## α-cristobalite SiO2(101) with 4.9 single silanols per nm², reaction O-H* + ZnMe2 → O-ZnMe* + CH4 (first ligand exchange), 1.63 nm² cell
transition-state theory on HSE06-D3(BJ)//r2SCAN+rVV10 with a ωB97M-V cluster correction results
remark: r2SCAN+rVV10 missed its lab check on barriers
log10 of the gas-surface reaction rate per available site (s⁻¹) at a reactant partial pressure of 1 Torr and 100 °C: -0.9
log10 of the gas-surface reaction rate per available site (s⁻¹) at a reactant partial pressure of 1 Torr and 200 °C: -0.5
log10 of the gas-surface reaction rate per available site (s⁻¹) at a reactant partial pressure of 1 Torr and 300 °C: -0.2
log10 of the gas-surface reaction rate per available site (s⁻¹) at a reactant partial pressure of 1 Torr and 400 °C: 0.0
log10 of the rate constant (s⁻¹) for reaction from the adsorbed state at 100 °C: 3.6
log10 of the rate constant (s⁻¹) for reaction from the adsorbed state at 200 °C: 5.5